Computed values

## 2H-WSe$_{2}$ [P6$_{3}$/mmc], complex of the H interstitial and the H interstitial, 2H polytype, at the measured lattice, charge 0, Ci but nearly C2h symmetry, local vibrational mode: the 2nd highest of 5, mainly a rattling of the whole H2 molecule
RPBE results
harm. freq.: 699 1/cm

## hydrogen-terminated silicon (111) with one hydrogen atom on every surface atom, band of the antisymmetric deformation of CH3 bonded to Si (6 modes per cell) at the reacting site after the step Si-H* + SiMe3(NMe2) → Si-SiMe3* + HNMe2, cell covering 1.2 square nanometres
r²SCAN+rVV10 results
remark: the product may have lower forms
harmonic vibrational frequency (intensity-weighted average): 1438 1/cm
harmonic frequency with H replaced by D: 1038 1/cm

## zincblende SiGe [F$\bar{4}$3m], complex of the F interstitial and the H interstitial, an ordered alloy, charge 0, C3v symmetry, local vibrational mode: the 2nd highest of 5, mainly a stretch of Si-F
HSE06 at r²SCAN's lattice results
harmonic vibrational frequency (64-site supercell, single k-point): 614 1/cm

## hydroxylated ($\bar{1}$11) surface of monoclinic HfO$_{2}$ with 2.3 terminal OH/nm² and 2.3 bridging OH/nm², band of the antisymmetric deformation of CH3 bonded to O (6 modes per cell) at the reacting site after the step O-H* + Hf(OMe)4 → O-Hf(OMe)3* + MeOH, cell covering 1.3 square nanometres
DFT-PBEsol results
remark: such values missed their lab check in r2SCAN+rVV10; the product may have lower forms
harmonic vibrational frequency (intensity-weighted average): 1425 1/cm

## AlN(10-10), with one NH2 on each top Al and one H on each top N, band of the bend of NH bonded to three Al (the highest in wavenumber of 3 such; one mode per cell) at the reacting site after the step N-H* + HfCl4 → N-HfCl3* + HCl, 0.9 nm² cell
HSE06-D3(BJ) results
remark: the product may have lower forms
harm. freq.: 1100 1/cm

## clean Si0.25Ge0.75(001)-2×1, band of the Si-Si stretch of SiH bonded to two Cl and Si (mixed with the motion of the slab's own bonds; symmetric Si-Cl stretch of Cl bonded to Si; one mode per cell) at the reacting site after the step SiH2Cl2(g) → SiHCl2* + H* (at the two atoms of one dimer (bare Si and bare Si)), cell covering 2.5 square nanometres
r²SCAN+rVV10 results
remark: the product may have lower forms
harm. freq.: 448 1/cm

## hydroxyl-terminated α-Al$_{2}$O$_{3}$(0001) (15.3 μ-OH/nm²), band of the O-H stretch of OH bonded to two Al (the higher in wavenumber of 2 such; 3 modes per cell) at the reacting site before the step O-H* + MoF6 → O-MoF5* + HF, cell covering 1.4 square nanometres
r²SCAN+rVV10 results
remark: such values missed their lab check in r2SCAN+rVV10
harmonic vibrational frequency (intensity-weighted average): 3865 1/cm
fundamental frequency in the Morse oscillator model: 3678 1/cm
harmonic frequency with H replaced by D: 2813 1/cm

## β-Si$_{3}$N$_{4}$ [P6$_{3}$/m], complex of a C atom occupying a N lattice site and the O interstitial, charge +2, C1 symmetry, local vibrational mode: the highest of 2, shared by the defect's O and C
DFT-r2SCAN results
harm. freq.: 1221 1/cm
harmonic vibrational wavenumber after ¹²C → ¹³C isotopic substitution of the defect's C: 1192 1/cm
harmonic LVM frequency with the defect's ¹⁶O replaced by ¹⁸O: 1204 1/cm

## germanium (100)-(2×1) surface with one OH group and one hydrogen atom per dimer and the groups lined up on one side of the row, band of the antisymmetric C-H stretch of CH3 bonded to N (the 2nd highest in wavenumber of 3 such; one mode per cell) at the reacting site after the step O-H* + Hf(NEtMe)4 → O-Hf(NEtMe)3* + HNEtMe, cell covering 1.3 square nanometres
r²SCAN+rVV10 results
remark: the product may have lower forms
harm. freq.: 3049 1/cm
fundamental frequency in the Morse oscillator model: 2919 1/cm
harmonic frequency with H replaced by D: 2256 1/cm

## gaseous YOF⁻, doublet, anion of: fluorooxoyttrium
ωB97X-D3(BJ) results
harmonic wavenumber of normal mode 1 of 3 in order of increasing frequency: 178 1/cm
harmonic wavenumber of normal mode 2 of 3 in order of increasing frequency: 471 1/cm
harmonic wavenumber of normal mode 3 of 3 in order of increasing frequency: 792 1/cm

## β-Ga$_{2}$O$_{3}$ [C2/m], P atom occupying a Ga lattice site, charge +2, at a 4-fold site of Ga, Cs symmetry, local vibrational mode: the 3rd highest of 4
RPBE at r²SCAN's lattice results
remark: its lab check passed, but had no case like this
harm. freq.: 940 1/cm

## rutile SnO$_{2}$, complex of an In atom occupying a Sn lattice site and the H interstitial, charge 0, C1 symmetry, local vibrational mode: the highest of 3, mainly a stretch of O-H
DFT-r2SCAN results
harm. freq.: 3426 1/cm
harmonic wavenumber with deuterium substituted for the hydrogen atom of the defect: 2493 1/cm
harmonic wavenumber after ¹⁶O → ¹⁸O isotopic substitution of one oxygen atom 0.98 Å from the defect's hydrogen: 3415 1/cm

## gaseous Ga(SH)⁻, doublet, anion of: (sulfanyl)gallium
ωB97X-D3(BJ) results
harmonic wavenumber of normal mode 1 of 3 in order of increasing frequency: 276 1/cm
harmonic wavenumber of normal mode 2 of 3 in order of increasing frequency: 488 1/cm
harmonic wavenumber of normal mode 3 of 3 in order of increasing frequency: 2727 1/cm

## hydroxylated (101) face of α-cristobalite SiO$_{2}$ with 4.9 OH nm⁻² present as single silanols, band of the bend of OH bonded to Si (the lower in wavenumber of 2 such; one mode per cell) at the reacting site before the step Mo(CO)6 → Mo(CO)5* + CO, cell covering 1.6 square nanometres
rev-vdW-DF2 results
remark: such values missed their lab check in r2SCAN+rVV10
harm. freq.: 909 1/cm

## diamond(100)-(2×1), with one H on each dimer atom, band of the bend of CH bonded to three C (the higher in wavenumber of 2 such; 24 modes per cell), cell covering 1.0 square nanometres
DFT-PBEsol results
harmonic vibrational frequency (intensity-weighted average): 1190 1/cm

## gaseous GaFI, name: fluoroiodogallium
ωB97X-D3(BJ) results
harmonic wavenumber of normal mode 1 of 3 in order of increasing frequency: 120 1/cm
harmonic wavenumber of normal mode 2 of 3 in order of increasing frequency: 245 1/cm
harmonic wavenumber of normal mode 3 of 3 in order of increasing frequency: 656 1/cm